Simulation summary

## Pm-3m ScPt(111) on P-3m1 ThCu2P2(0001)
r²SCAN+rVV10 results
remark: this method failed a lab check: work of separation
W_sep: 2.00 J/m²

## La2SiO5 (10-1)/ZnTiO3 (10-14) interface
r²SCAN+rVV10 results
W_sep: 1.34 J/m²
shortest interfacial contact distance: 2.02 Å
interfacial dipole energy: -1.45 eV

## Nb2C (100)/AgScSe2 (10-12) interface
r²SCAN+rVV10 results
remark: this method failed a lab check: work of separation
W_sep: 2.08 J/m²

## In (101)/Mo-terminated Mo3Si (001)
r²SCAN+rVV10 results
W_sep: 2.53 J/m²
adhesion energy Wad (capped at twice the metal's surface energy): 1.03 J/m²
contact angle (CA): 0 °
interfacial separation: 1.61 Å

## CaIn2P2 (0001)/Al5C3N (0001) interface
r²SCAN+rVV10 results
W_sep: 0.86 J/m²
shortest interfacial contact distance: 2.50 Å
interfacial dipole energy: 1.16 eV

## ScAlCO (01-12)/Bi4Si3O12 (100) interface
r²SCAN+rVV10 results
W_sep: 1.15 J/m²
shortest interfacial contact distance: 1.79 Å
interfacial dipole energy: -1.04 eV

## CuAl (11-2)/CuInTe2 (110) interface
r²SCAN+rVV10 results
remark: this method failed a lab check: work of separation
W_sep: 1.19 J/m²

## FeGa3 (001)/MgO (100) interface
r²SCAN+rVV10 results
W_sep: 0.78 J/m²
shortest interfacial contact distance: 2.08 Å
interfacial dipole energy: 1.40 eV